First-principles data

compound  symmetry  method  remark  mixing energy relative to Fe5CoPt4 and Fe5CoPd4 in the Pmmm structure [meV/atom]
Fe5CoPdPt3  Pmm2, no. 25  r2SCAN+rVV10  doubtful: it includes the strain energy of another functional's geometry  -5.203